DFT results

1. La6PtSb2 (P-62m): r²SCAN+rVV10 theoretical VBM–CBM gap 0.0 eV
2. OsCa$_{2}$K$_{3}$O$_{6}$ (C2/m): HSE06 theoretical VBM–CBM gap 3.0 eV
3. C$_{2}$H$_{12}$N$_{2}$O$_{7}$P$_{2}$ (P-1): HSE06 theoretical VBM–CBM gap 7.5 eV
4. La3SiN4F (Pnma): HSE06 theoretical VBM–CBM gap 3.0 eV
5. Tl$_{2}$NaPSe$_{4}$ (I-42m): HSE06 theoretical VBM–CBM gap 1.5 eV
6. C$_{8}$H$_{11}$N$_{5}$O$_{3}$ (P-1): HSE06 theoretical VBM–CBM gap 4.2 eV
7. NH$_{9}$P$_{2}$O$_{8}$ (P2$_{1}$/c): HSE06 theoretical VBM–CBM gap 7.6 eV
8. spinel Co$_{2}$CuSe$_{4}$ (Fd-3m): HSE06 theoretical VBM–CBM gap 0.0 eV
9. Pb$_{2}$TlCsSb$_{2}$ (P-3m1): HSE06 theoretical VBM–CBM gap 0.0 eV
10. PuPa$_{3}$Li$_{4}$S$_{8}$ (R-3m): HSE06 theoretical VBM–CBM gap 0.0 eV
11. Y$_{2}$W$_{2}$O$_{13}$Te$_{2}$ (P-1): HSE06 theoretical VBM–CBM gap 4.5 eV
12. Li$_{5}$SiN$_{3}$ (C2/c): HSE06 theoretical VBM–CBM gap 3.6 eV
13. BeEuSm$_{2}$O$_{5}$ (P2$_{1}$/c): HSE06 (remark: 4f levels left out) theoretical VBM–CBM gap 2.5 eV
14. Rb2SrZn2S4 (C2/m): r²SCAN+rVV10 theoretical VBM–CBM gap 2.6 eV
15. Pt$_{3}$Mg$_{5}$Ca$_{2}$ (Cmc2$_{1}$): r2SCAN theoretical VBM–CBM gap 0.0 eV
16. RuEuBa$_{2}$O$_{6}$ (C2/m): HSE06 theoretical VBM–CBM gap 2.2 eV
17. Sn$_{5}$In$_{6}$Mg (Cmmm): HSE06 theoretical VBM–CBM gap 0.0 eV
18. CuBaBSe$_{3}$ (C2/m): HSE06 theoretical VBM–CBM gap 1.6 eV
19. AlInZnS$_{4}$ (I-4): HSE06 theoretical VBM–CBM gap 3.3 eV
20. NpNaF$_{4}$ (I4$_{1}$/amd): r²SCAN+U theoretical VBM–CBM gap 2.7 eV
21. monoclinic Sm$_{2}$SiO$_{4}$Te: r2SCAN (remark: 4f levels left out) theoretical VBM–CBM gap 2.1 eV
22. Ba3PbBr8 (I4/mmm): r²SCAN+rVV10 theoretical VBM–CBM gap 4.0 eV
23. Au$_{5}$Ca$_{4}$Ba (P4/mmm): r2SCAN theoretical VBM–CBM gap 0.0 eV
24. V$_{3}$MgCs$_{2}$F$_{12}$ (C2/m): HSE06 theoretical VBM–CBM gap 0.0 eV
25. LaRhPdGa2 (I-4m2): r2SCAN theoretical VBM–CBM gap 0.0 eV
26. La4InSnN (Cmcm): r2SCAN theoretical VBM–CBM gap 0.0 eV
27. Cr4Zn2CN (P-3m1): r2SCAN theoretical VBM–CBM gap 0.0 eV
28. VSnCa$_{2}$O$_{6}$ (P2$_{1}$/c): HSE06 theoretical VBM–CBM gap 2.8 eV
29. C13H32Br2N2O2 (P1): HSE06 theoretical VBM–CBM gap 6.2 eV
30. RhAsS (P213): HSE06 theoretical VBM–CBM gap 1.9 eV [observed: RhAsS (phase not stated): band gap 1.2 eV]
31. TlIn2NpI6 (R3): HSE06 theoretical VBM–CBM gap 2.9 eV
32. Zr$_{2}$Sc$_{4}$C$_{3}$S$_{3}$ (C2/c): HSE06 theoretical VBM–CBM gap 0.0 eV